Calculated properties

[HSE06+D3(BJ)] MoW2S4Te2 (space group Cm), uniaxial strain ∥ [010]: +2%: calculated minimum direct energy gap = 1.817 eV
[DFT (LDA)] Al2Sr3O6 (space group I4/mmm), biaxially strained by +1.2% in the (100) plane: calculated minimum direct energy gap = 2.088 eV; vs lab value: unstrained Al2Sr3O6 (Pa-3): band gap = 6.3 eV